Task: estimate the r2SCAN result for the (101) surface of ScTe4 [P4/mcc] (9.7 Å film).
Answer: mean nearest-neighbour distance 2.810 Å, extent of the slab's atomic coordinates along the surface normal 10.74 Å and minimum interatomic distance 2.731 Å